| Compound | Space group | Case | Method | DOS within ~0.4 eV of EF [states/eV per atom] |
|---|---|---|---|---|
| hafnium carbide (Hf₈C₅) | No. 166 | nitrogen on the carbon site (site 3 of 3), 1 out of 10 | r²SCAN | 0.348 |